Compound	Theory	Remark	lg(k_des/s⁻¹) at T = 200 °C	lg(k_des/s⁻¹) at T = 300 °C	lg(k_des/s⁻¹) at T = 400 °C
HN(CH3)2 adsorbed on IrAl(110) exposing both Al and Ir atoms	detailed balance with unit sticking on rev-vdW-DF2	this method missed its lab check on binding energies	5.1	7.1	8.5
cyclo[CH2CH2CH2CHCH] adsorbed on Si-terminated IrSi(011) (axes b < a < c)	detailed balance with unit sticking on rev-vdW-DF2	this method missed its lab check on binding energies	5.8	8.0	9.4